First-principles data

r2SCAN with spin–orbit coupling run on KAuTe3 [C2/c] finished: spin splitting of the valence band = 0.00 meV, k-linear spin-splitting coefficient of the valence band = 0.00 eV Å, conduction-band spin splitting Δ_c = 0.00 meV, conduction band spin splitting parameter α_c = 0.00 eV Å